First-principles data

Crystal & Symmetry & System & Functional & Remark & Result \\
\hline
wurtzite gallium mononitride & P6$_3$mc, hexagonal & nitrogen-site germanium, net magnetization 2 μB (q = +1), 1 μB (q = 0) & DFT (r2SCAN) & such energies were too low in their lab check & vertical PL energy, conduction band electron captured by the defect at q = +1 1.04 eV; E$_{opt}$ (vertical), electron photoionization to the conduction band from charge 0 1.99 eV; vertical luminescence energy for valence-band hole capture, initial defect charge 0 0.37 eV; optical ionization energy (vertical) for hole detrapping from charge +1 1.32 eV \\
amorphous phase of Si$_4$O$_5$N$_2$ & - & reaction Si-N + H2O → Si-OH + H-N of one molecule with one Si-N bond, at one Si–N bond (1.75 Å) chosen for its low-lying transition state, where the attacked Si has 2 O and 2 N neighbors and the leaving N has 3 Si, at 115° and 129° to the bond & PBE0-D3(BJ) on r²SCAN+rVV10 geometries & a learned potential made the glass & calculated Γ-point band gap of the cell before the molecule is introduced 6.73 eV; calculated Γ-point band gap of the supercell in the pre-reaction complex 6.54 eV \\